First-principles data

When Fe3Si (space group Fm-3m, #225) (double counting: fixed, bands: r2scan, kelvin: 600) is calculated with r2SCAN+DMFT at 600 K with a fixed double counting, the relative change in resistivity for a tenfold reduction in the assumed scattering rate is 6 %, the thermoelectric power factor S²σ of the paramagnetic phase at 600 K from DMFT is 0.9 μW/(cm K²) and the electronic contribution to the thermal conductivity of the paramagnetic phase at 600 K (DMFT) is 8.8 W m⁻¹ K⁻¹.
When FeTe (space group P63/mmc) (double counting: fixed, bands: r2scan, kelvin: 600) is calculated with r2SCAN+DMFT at 600 K with a fixed double counting, the relative change in resistivity for a tenfold reduction in the assumed scattering rate is 19 % and the electronic contribution to the thermal conductivity of the paramagnetic phase at 600 K (DMFT) is 9.2 W m⁻¹ K⁻¹.
We ran r2SCAN+DMFT at 600 K with J = 0.2 eV on rutile CrO2 (j: 0.2, double counting: following, bands: r2scan, kelvin: 600) and found that its relative change in resistivity for a tenfold reduction in the assumed scattering rate is 23 %, its thermoelectric power factor S²σ of the paramagnetic phase at 600 K from DMFT is 0.7 μW/(cm K²) and its electronic contribution to the thermal conductivity of the paramagnetic phase at 600 K (DMFT) is 5.2 W m⁻¹ K⁻¹.
When Fe2MnGeN (space group I4/mcm, #140) is calculated with r2SCAN+DMFT at 600 K with a fixed double counting, the relative change in resistivity for a tenfold reduction in the assumed scattering rate is 1 %, the thermoelectric power factor S²σ of the paramagnetic phase at 600 K from DMFT is 1.4 μW/(cm K²) and the electronic contribution to the thermal conductivity of the paramagnetic phase at 600 K (DMFT) is 7.9 W m⁻¹ K⁻¹.
When Fe5Te4 (space group P4mm) (double counting: fixed, bands: r2scan, kelvin: 600) is calculated with r2SCAN+DMFT at 600 K with a fixed double counting, the relative change in resistivity for a tenfold reduction in the assumed scattering rate is 1 %, the thermoelectric power factor S²σ of the paramagnetic phase at 600 K from DMFT is 0.7 μW/(cm K²) and the electronic contribution to the thermal conductivity of the paramagnetic phase at 600 K (DMFT) is 4.2 W m⁻¹ K⁻¹.
When Ti6MnFe14Si7 (space group R-3) (double counting: fixed, bands: r2scan, kelvin: 600) is calculated with r2SCAN+DMFT at 600 K with a fixed double counting, the relative change in resistivity for a tenfold reduction in the assumed scattering rate is 26 % and the electronic contribution to the thermal conductivity of the paramagnetic phase at 600 K (DMFT) is 0.9 W m⁻¹ K⁻¹.
We ran r2SCAN+DMFT at 600 K with a fixed double counting on MnGe5Te6Se (space group R3m) (double counting: fixed, bands: r2scan, kelvin: 600) and found that its relative change in resistivity for a tenfold reduction in the assumed scattering rate is 48 %.
When SnMnCa (space group P4/nmm, #129) (double counting: fixed, bands: r2scan, kelvin: 600) is calculated with r2SCAN+DMFT at 600 K with a fixed double counting, the relative change in resistivity for a tenfold reduction in the assumed scattering rate is 10 %, the thermoelectric power factor S²σ of the paramagnetic phase at 600 K from DMFT is 0.2 μW/(cm K²) and the electronic contribution to the thermal conductivity of the paramagnetic phase at 600 K (DMFT) is 2.1 W m⁻¹ K⁻¹.
We ran r2SCAN+DMFT at 600 K with U = 5.2 eV, J = 0.65 eV and a fixed double counting on CoLaGe (space group P-62m, #189) (u: 5.2, j: 0.65, double counting: fixed, bands: r2scan, kelvin: 600) and found that its relative change in resistivity for a tenfold reduction in the assumed scattering rate is 61 %.
When Mn2GeN3 (space group Cmc21, #36) (double counting: fixed, bands: r2scan, kelvin: 600) is calculated with r2SCAN+DMFT at 600 K with a fixed double counting, the relative change in resistivity for a tenfold reduction in the assumed scattering rate is 3 %, the thermoelectric power factor S²σ of the paramagnetic phase at 600 K from DMFT is 0.8 μW/(cm K²) and the electronic contribution to the thermal conductivity of the paramagnetic phase at 600 K (DMFT) is 3.0 W m⁻¹ K⁻¹.
When Ta2VCo20B6 (space group Fm-3m) (double counting: fixed, bands: r2scan, kelvin: 600) is calculated with r2SCAN+DMFT at 600 K with a fixed double counting, the relative change in resistivity for a tenfold reduction in the assumed scattering rate is 42 % and the electronic contribution to the thermal conductivity of the paramagnetic phase at 600 K (DMFT) is 13.3 W m⁻¹ K⁻¹.
We ran r2SCAN+DMFT at 600 K with a fixed double counting on Mn4Dy3CaB16 (space group Pm, #6) (double counting: fixed, bands: r2scan, kelvin: 600) and found that its relative change in resistivity for a tenfold reduction in the assumed scattering rate is 40 % and its electronic contribution to the thermal conductivity of the paramagnetic phase at 600 K (DMFT) is 4.9 W m⁻¹ K⁻¹.
When VO2(M1) is calculated with r2SCAN+DMFT at 600 K, the relative change in resistivity for a tenfold reduction in the assumed scattering rate is 40 % and the electronic contribution to the thermal conductivity of the paramagnetic phase at 600 K (DMFT) is 5.9 W m⁻¹ K⁻¹.
When Co3Fe10Si11 (space group P3, #143) (double counting: fixed, bands: r2scan, kelvin: 600) is calculated with r2SCAN+DMFT at 600 K with a fixed double counting, the relative change in resistivity for a tenfold reduction in the assumed scattering rate is 1 %, the thermoelectric power factor S²σ of the paramagnetic phase at 600 K from DMFT is 0.1 μW/(cm K²) and the electronic contribution to the thermal conductivity of the paramagnetic phase at 600 K (DMFT) is 4.9 W m⁻¹ K⁻¹.
When Co16Ta6Si7 (space group Fm-3m, #225) (double counting: fixed, bands: r2scan, kelvin: 600) is calculated with r2SCAN+DMFT at 600 K with a fixed double counting, the relative change in resistivity for a tenfold reduction in the assumed scattering rate is 61 %.
When Pd2Mn (space group Pnma, #62) is calculated with r2SCAN+DMFT at 600 K with a fixed double counting, the relative change in resistivity for a tenfold reduction in the assumed scattering rate is 29 %, the thermoelectric power factor S²σ of the paramagnetic phase at 600 K from DMFT is 11.5 μW/(cm K²) and the electronic contribution to the thermal conductivity of the paramagnetic phase at 600 K (DMFT) is 17.0 W m⁻¹ K⁻¹.
When CrB-type CoY (double counting: fixed, bands: r2scan, kelvin: 600) is calculated with r2SCAN+DMFT at 600 K with a fixed double counting, the relative change in resistivity for a tenfold reduction in the assumed scattering rate is 82 %.
We ran r2SCAN+DMFT at 600 K on pyrochlore iridate Ir2Y2O7 (double counting: following, bands: r2scan, kelvin: 600) and found that its relative change in resistivity for a tenfold reduction in the assumed scattering rate is 43 % and its electronic contribution to the thermal conductivity of the paramagnetic phase at 600 K (DMFT) is 2.7 W m⁻¹ K⁻¹.
We ran r2SCAN+DMFT at 600 K with a fixed double counting on Mn5Ni (space group Amm2) and found that its relative change in resistivity for a tenfold reduction in the assumed scattering rate is 2 %, its thermoelectric power factor S²σ of the paramagnetic phase at 600 K from DMFT is 0.0 μW/(cm K²) and its electronic contribution to the thermal conductivity of the paramagnetic phase at 600 K (DMFT) is 11.0 W m⁻¹ K⁻¹.
We ran r2SCAN+DMFT at 600 K with a fixed double counting on Fe7Ti6 (space group R-3, #148) (double counting: fixed, bands: r2scan, kelvin: 600) and found that its relative change in resistivity for a tenfold reduction in the assumed scattering rate is 55 %.
When Ruddlesden–Popper Ru2Sr3O7 (space group Ccce, #68) is calculated with r2SCAN+DMFT at 600 K, the relative change in resistivity for a tenfold reduction in the assumed scattering rate is 22 % and the electronic contribution to the thermal conductivity of the paramagnetic phase at 600 K (DMFT) is 3.2 W m⁻¹ K⁻¹.
We ran r2SCAN+DMFT at 600 K with a fixed double counting on Cu6PdMn (space group Fm-3m, #225) (double counting: fixed, bands: r2scan, kelvin: 600) and found that its relative change in resistivity for a tenfold reduction in the assumed scattering rate is 26 % and its electronic contribution to the thermal conductivity of the paramagnetic phase at 600 K (DMFT) is 27.8 W m⁻¹ K⁻¹.
When Mg2IrTcO6 (space group P21/c) (double counting: following, bands: r2scan, kelvin: 600) is calculated with r2SCAN+DMFT at 600 K, the relative change in resistivity for a tenfold reduction in the assumed scattering rate is 25 %, the thermoelectric power factor S²σ of the paramagnetic phase at 600 K from DMFT is 3.2 μW/(cm K²) and the electronic contribution to the thermal conductivity of the paramagnetic phase at 600 K (DMFT) is 3.0 W m⁻¹ K⁻¹.
We ran r2SCAN+DMFT at 600 K on PtNiO2 (space group R-3m, #166) (double counting: following, bands: r2scan, kelvin: 600) and found that its relative change in resistivity for a tenfold reduction in the assumed scattering rate is 84 %.